{"compound": "orthorhombic Al4LaSr", "space_group": "Pmma", "method": "r2SCAN", "formation energy [eV per atom]": -0.38}
{"compound": "tetragonal BiPt2Ca5", "space_group": "I4/mcm", "system": "point defect H_i", "method": "r2SCAN", "binding energy of one added H atom [eV]": 0.93, "volume that one added H atom takes up [Å³]": -7.0, "change of the cell's net moment with one H atom added [μB]": 0.00}
{"compound": "rhombohedral Ni3Gd", "space_group": "R-3m", "method": "r2SCAN", "formation energy [eV per atom]": -0.32}
{"compound": "CsReRuP2", "space_group": "I-4m2", "method": "PBE", "density [g/cm³]": 6.73, "energy above competing phases [meV/atom]": 104, "cohesive energy [eV/atom]": 4.84, "states at Fermi level [per eV per atom]": 0.94}
{"compound": "trigonal ThBe2N2(01-11) slab", "space_group": "P-3m1", "method": "r2SCAN", "work function [eV]": 2.66}
{"compound": "monoclinic NbKB2O6", "space_group": "Cc", "method": "r2SCAN", "net magnetic moment [μB per atom]": 0.00}
{"compound": "BiThI7", "space_group": "C2/m", "method": "r2SCAN+rVV10", "formation energy [eV per atom]": -0.97}
{"compound": "PoOBr2", "space_group": "P21/m", "system": "(102) surface", "method": "r2SCAN+rVV10", "surface energy [J/m²]": 0.20}
{"compound": "Ba2Pt2BeI2", "space_group": "I4/mmm", "method": "r2SCAN", "density [g/cm³]": 7.14, "energy above competing phases [meV/atom]": 122, "cohesive energy [eV/atom]": 4.36, "states at Fermi level [per eV per atom]": 0.10}
{"compound": "tetragonal PtV9", "space_group": "P4/mmm", "method": "PBE", "density [g/cm³]": 7.96, "energy above competing phases [meV/atom]": 67, "cohesive energy [eV/atom]": 5.53, "states at Fermi level [per eV per atom]": 1.30}
{"compound": "rhombohedral Pt4LaK", "space_group": "R-3m", "method": "r2SCAN+rVV10", "volume [Å³ per atom]": 19.6}
{"compound": "monoclinic ZrInF7", "space_group": "P21", "method": "r2SCAN+rVV10", "theoretical least direct gap [eV]": 6.59}